Simulation summary

α-sodium aluminum dioxide by r²SCAN => single-particle level of the hole polaron measured from the VBM 2.19 eV, self-trapping energy for holes 0.77 eV